Simulation summary

Q: What does DD-PBE0 on HSE06 geometries give for oxygen on the nitrogen site in orthorhombic disilicon dinitride oxide (Cmc21) (charge 0, spin 1/2, about C1 symmetry) (remark: this charge is never the stable one)?
A: The net spin on all the N atoms is 0.21 electrons, the net spin on all the O atoms is 0.13 electrons and the net spin on all the Si atoms is 0.66 electrons.

Q: What does DFT-PBEsol give for α-PbO2-type TiO2 with 3 Ce for Ti in 8 formula units (one quasi-random cell, stress-free) (remark: the same calculation in r2SCAN+rVV10 missed its lab check; the α-PbO2-type cell is partly reconstructed; these methods wrongly put other TiO2 phases below rutile; the α-PbO2-type cell's phonons weren't tested)?
A: The energy relative to the rutile phase is -51.3 meV per formula unit.

Task: estimate the DFT-HSE06 result for amorphous In2O3 containing an O_i defect (at a site where it rests at charge 0 as a peroxide ion, with O bonded to In at 2.13 Å, and O bonded to In at 2.11 Å, In at 2.17 Å, Fermi level at the conduction band minimum, against ½O2) (remark: a learned potential made the glass; not checked against measurements, and a related check on crystals missed; one site in one model; includes a lasting rearrangement of the glass).
Answer: formation energy (charge -2) -0.04 eV

Q: What does PBEsol + Boltzmann transport give for Si-terminated C54 TiSi2(011) with a flat, clean surface (cut with its top layer 0.96 Å above the next (Ti) layer, primitive surface cell, with a the shortest axis and c the longest) (remark: the same calculation in r2SCAN missed its lab check on pure metals)?
A: The diffuseness 1 - p of electron scattering (share of drift momentum lost, 0 if specular) is 0.333, the added resistivity times thickness per surface of a thick film (averaged over current directions) is 8.08 μΩ cm nm, the added resistivity times thickness per surface of a thick film (current along [100]) is 5.37 μΩ cm nm, the added resistivity times thickness per surface of a thick film (current along [01-1]) is 10.78 μΩ cm nm, the diffuseness 1 - p of electron scattering (share of drift momentum lost, 0 if specular) (before relaxation) is 0.296 and the added resistivity times thickness per surface of a thick film (if it were fully diffuse) is 24.25 μΩ cm nm.

Task: estimate the DFT-PBEsol result for Sc-substituted rutile TiO2 (8-f.u. supercell, 2 Sc_Ti, 1 oxygen vacancy) (lowest arrangement found, (110) film clamped to the lattice of IrO2, space group Imm2, the ideal rutile cell's axes a ≤ b, single domain at 0 K and fixed strain) (remark: the same calculation in r2SCAN+rVV10 missed its lab check; for one orientation of the dopants; undoped rutile TiO2 comes out much too soft).
Answer: lowest principal static permittivity 19.1, middle principal static permittivity 41.9 and highest principal static permittivity 61.3

Q: What does RPBE//rev-vdW-DF2 give for the reaction CHCHCH* → C2H2* + CH* on Si-terminated CoSi2(111) (remark: not checked against measurements)?
A: The reaction energy (each species adsorbed separately) is 0.85 eV.

Task: estimate the HSE06 ΔSCF on r2SCAN+rVV10 geometries result for a surface Hf atom (bonded to 6 O, and to Cl of the adsorbate; 3.3 Å below the adsorbate-free surface's top heavy atom) beside intact adsorbed BCl3 on a-HfO2 functionalized with OH at 6.7 groups/nm² (coverage 0.84 per nm²) (remark: its lab check passed, but had no case like this; one small patch, and a learned potential made the glass; a bond of the surface opens; less sure for a transition metal in a compound).
Answer: core-level Hf 4f7/2 binding-energy shift (relative to the substrate's own line) 0.39 eV

Q: What does r2SCAN+rVV10 give for initially unpassivated copper (100) surface with bromine adsorbed to an areal density of 7.9 atoms/nm² (1.01 nm² cell)?
A: The number of broken back bonds in the cell is 0.0.

Q: What does RPBE + defect scattering theory give for vanadium incorporated on the molybdenum sublattice in tetragonal molybdenum disilicide (I4/mmm) (remark: not checked against measurements; only the initial slope, as a whole at.% may add far less; may not be converged with the cell's size)?
A: The residual resistivity in the dilute limit (averaged over directions) is 15.6 μΩ cm per at.%.

Q: What does DFT (LDA) give for rock salt AlN with Mg on 8.33% of the cation sites and Ta on 4.17% of the cation sites (stress-free, one quasi-random Al42Mg4Ta2N48 cell) (remark: not checked against measurements)?
A: The lattice constant a is 4.057 Å.

Task: estimate the DFT-r2SCAN result for an H atom (neighbours Zn at 1.60 Å (which has 3 O), Ga at 1.97 Å (4 O), Zn at 2.24 Å (4 O); nearest O at 2.25 and 2.48 Å) at interstitial H (charge -1; as H on metal; nearest metals Zn at 1.6 Å, Ga at 2.0 Å, Zn at 2.2 Å, Zn at 2.8 Å and Ga at 2.9 Å) in amorphous phase of InGaZnO4 (3 K/ps quench) (remark: such values missed their lab check, which had only other elements; a learned potential made the glass; usually not the lowest form at this charge).
Answer: quadrupole coupling C_Q of ²H 0.072 MHz and field-gradient asymmetry η 0.17

Q: What does CCSD(T)//ωB97X-D3(BJ) give for gas-phase WF5Cl fragmenting into WF5 and atomic chlorine (remark: not checked against measurements; some of this molecule's thresholds have a large triples correction)?
A: The bond dissociation energy at 0 K is 3.21 eV.